First-principles data

Task: estimate the PBEsol on HSE06 bands result for electrons in pyrite-type SnO2 in Pa-3.
Answer: all-valley density-of-states mass m_DOS at 300 K 0.19 m₀, effective DOS at 300 K 0.21 ×10¹⁹ per cm³, model-predicted Seebeck coefficient α at a doping level of 1e18 cm⁻³ and T = 300 K -250 μV/K, PF_max (model, 300 K) 3.2 μW/(cm K²), optical dielectric constant 4.70 and static dielectric constant ε0 24.8